Computed values

Within LAK on r2SCAN geometries, an O atom (bonded to 1 In and 2 Ga at 1.83 to 2.12 Å) (the lower in coupling of 2 such) in amorphous In-Ga-O with In:Ga = 1:2 (pristine, quenched model 3) (remark: such values missed their lab check; a learned potential made the glass) is found to have a ¹⁷O QCC (C_Q) of 4.09 MHz. A N-for-O substitution in hexagonal lanthanum sesquioxide (No. 164) (total magnetization (μB): 1 for q = +6, 0 for q = +5, metastable minimum for q = +5) was studied in DD-r2SCAN (remark: it has rearranged away from the named sites; one charge is never the lowest (negative U); an unsure charge correction; from an extrapolated curve; such values missed their lab check), where its Franck–Condon relaxation energy in charge state +6 after a vertical transition from charge state +5 equals 1.56 eV and its Huang-Rhys parameter for charge state +6, from the relaxed geometry of charge state +5 equals 42.